Simulation summary

formula  symmetry  case  functional  remark  electronic DOS in a window of about ±0.4 eV centered on the Fermi energy [states/eV per atom]
TiTa2NbC4  P2/m, No. 10  -  LDA  -  0.323
MoNiP  P-62m  neutral P vacancy (3-fold site), 27-atom cell  PBE  -  0.643
Nb6CN2  P-31m, No. 162  -  WC  -  0.382
Cd3SeTe2  C2, No. 5  Se_Te^{0} center, 24-atom cell  r2SCAN  doubtful: the average over energy may be far from the value at the Fermi level itself, and can even change the other way  0.005
HfTiSi4  C2/m  Al substituting for Si (next to 3 Hf, 4 Si and 1 Ti), 6.25% Al  r2SCAN  -  0.226
ScZr3Si4  Imm2  -  r2SCAN  -  0.369
MoSi3C4  P3m1, No. 156  V_C^{0} center (site 3 of 4), 32-atom cell  PBE  -  0.278
D022 NbAl3  I4/mmm  -  PBEsol  -  0.156
TaSe2  P63/mmc, No. 194  Bi_Se center, 1 in 16  LDA  -  0.638
AgCu4Al5  C2/m, No. 12  V_Cu^{0} center (11-fold site), 30-atom cell  PBE  -  0.225
ScS  Immm, No. 71  -  AM05  -  0.506
BeTiNi2  P4/mmm, No. 123  -  TPSS  -  0.686